First-principles data

LiLuC2O6 [R-3] by DFT-LDA => electron band mass 0.98 mₑ
YRb3I6 [R-3] by GGA-PBEsol (remark: doubtful) => electron band mass 2.36 mₑ
InBiS2 [R3m] by HSE => electron band mass 0.38 mₑ
BiSr2SbO6 [R-3] by BEEF-vdW => electron band mass 0.48 mₑ
ZnCd3S2Te2 [P3m1] by r²SCAN => electron band mass 0.13 mₑ
AgAlSTe [Cc] by rev-vdW-DF2 => electron band mass 0.15 mₑ
Ag5H4F [R-3m] by r²SCAN => electron band mass 0.08 mₑ
Ca5Sr3N4Se [Cm] by r²SCAN+D3(BJ)-ATM => electron band mass 1.30 mₑ
CuSrBaLiO4 [Pmmm] by r²SCAN (remark: doubtful) => electron band mass 1.38 mₑ
BiAuO4 [I-4] by r²SCAN => electron band mass 0.54 mₑ
CdCu2SiSSe3 [Cm] by GGA-PBEsol => electron band mass 0.09 mₑ
AlGa4P3As2 [Imm2] by r²SCAN (remark: doubtful) => electron band mass 0.33 mₑ
YIn5O9 [Cm] by r²SCAN+D3(BJ)-ATM => electron band mass 0.23 mₑ
HfLiNO [P-6m2] by r²SCAN => electron band mass 0.56 mₑ
Al3GaAsP2Sb [Amm2] by HISS => electron band mass 0.17 mₑ
ScInAu2Se3S [P1] by r²SCAN+SOC => electron band mass 0.57 mₑ
K3HCl2 [P-3m1] by r²SCAN => electron band mass 0.49 mₑ
RuYKH6 [F-43m] by N12 => electron band mass 0.73 mₑ
GaLiSeS [I2_12_12_1] by mBEEF => electron band mass 0.38 mₑ
ZnCdRb2F6 [Fm-3m] by GAM => electron band mass 0.45 mₑ
SnAl2Te [I-42d] by DFT-LDA (remark: doubtful) => electron band mass 0.07 mₑ
Ba3O2Te [P-3m1] by r²SCAN => electron band mass 0.47 mₑ
SnSi4C5 [Imm2] by DFT-LDA => electron band mass 0.30 mₑ
PbSnAlNaO6 [R3] by SCAN => electron band mass 0.28 mₑ